Computed values

HfCp(NMe2)3 adsorbed on amorphous InGaZnO4 with 6.9 OH per nm² (coverage 0.86 per nm², intact) was studied in RPBE-D3//r2SCAN+rVV10 (remark: not checked against measurements; one small patch, and a learned potential made the glass; the surface is metastable, as it has a lower form), where its adsorption energy E_ads (negative = exothermic) equals -2.22 eV.

a bilayer of α-In2Se3-type In2S3 (fourfold side up) on α-In2Se3-type In2S3 (fourfold side down) sliding from AbBcA BaCcB to AbBcA CbAaC stacking (sites lettered from the bottom, anions in capitals) was studied in r2SCAN+rVV10 (remark: not checked against measurements; a layer's own planes slip at some shifts, so it may keep its form only by symmetry), where its unit-cell parameter frozen at the single-layer value equals 3.868 Å, its change in the electrostatic potential offset (upper vacuum plateau minus lower) equals 7.3 mV, its out-of-plane 2D switchable polarisation (magnitude of ΔPz/2) equals 0.033 pC/m, its binding energy between the layers equals 16.19 meV/Å^2 and its peak interlayer shear stress τ_max equals 376 MPa.

An O atom (bonded to 2 Si at 1.59 to 1.62 Å with an angle of 133°; 4.9 Å from the defect's centre; 4.7 Å into the amorphous SiO2 from the interface) at an O vacancy (charge 0; 4.4 Å into the amorphous SiO2 from the interface) in a stack of a-SiO2/a-InGaZnO4 stack (model 2) was studied in PBEsol ΔSCF on HSE06 geometries (remark: atoms' shifts narrowly missed their lab check; one small model of the interface), where its ΔEB(O 1s) relative to the same atom in the defect-free system equals 0.03 eV, its O 1s core-level shift in the initial-state approximation, with respect to the same atom in the absence of the defect equals 0.03 eV and its final-state term of ΔEB(O 1s) relative to the same atom in the defect-free model equals 0.00 eV.

thermal atomic layer deposition of rhodium from [Rh(C2H4)2(acac)] and Al(CH3)3 on the Rh(111) surface (doses: 10 Pa for 2 s then 100 Pa for 10 s, with 5 s purges, acac: acetylacetonate) was studied in a mean-field microkinetic model on r2SCAN+rVV10//rev-vdW-DF2 (worse than guessing on published processes) (remark: this model missed its lab check; the model has no sink for the precursor's carbon, so any that stays limits growth; saturation is unsure, as dense layers rebuild the surface; the slab's lower magnetic state isn't used; no growth of Rh, with solid C favoured; that may be false, as this functional puts deposition too far uphill), where its net areal density of Rh atoms added per cycle at 100 °C equals 0.00 atoms/nm² and its net areal density of Rh atoms added per cycle at 200 °C equals 0.00 atoms/nm².